Calculated properties

Compound & Space group & Case & Method & Calculated band gap E_g [eV] \\
\hline
(10-10) AgRbF2 surface & R-3m & 3.5 Å thick film & HSE03 & 3.31 \\